Computed values

Within DFT-r2SCAN, Ti2Rh5Ir in Amm2 is found to have a minimum Rh–Ir interatomic distance of 2.68 Å, a Rh–Rh nearest-neighbor distance of 2.68 Å, a minimum Ti–Rh interatomic distance of 2.68 Å and a minimum Ti–Ir interatomic distance of 2.69 Å.
Within DFT-r2SCAN, Gd10Si8O3 in P6/mmm is found to have a minimum Gd–O interatomic distance of 2.21 Å, a Si–Si nearest-neighbor distance of 2.35 Å and a minimum Gd–Si interatomic distance of 2.91 Å.